With HSE06, we obtain for ordered Cs0.5Rb0.5MgBi [P4mm] a calculated energy band gap of 0.9 eV.
With r²SCAN-L, we obtain for ReB2-type RuB2 (+1% [0001] uniaxial strain) a DOS within ~0.2 eV of EF of 0.395 states/eV per atom, an energy difference ΔE with respect to the unstrained lattice of 1.889 meV/atom and a longitudinal stress in uniaxial tension (+) or compression (−) of 7.076 GPa.
Calculations on Na2KPS4 [I-42m] with PET-OMat-S (machine-learned potential) yield a cell volume per atom of 26 Å³/atom.
Calculations on MgNi2Al [P4/mmm] (+2.25% uniaxial strain along [110]) with mBEEF yield a cell volume per atom of 13 Å³/atom.